First-principles data

Q: What does r2SCAN give for InZn₃Ca₄ in I4/mmm?
A: The bulk modulus B0 is 37 GPa.

Task: estimate the r2SCAN result for triiron silicide in Pm-3m.
Answer: bulk modulus B0 169 GPa

Q: What does r2SCAN give for Al₂GaHf in I4/mmm?
A: The bulk modulus B0 is 116 GPa.

Task: estimate the r2SCAN result for Na3TaF8 in C2/c.
Answer: bulk modulus B0 50 GPa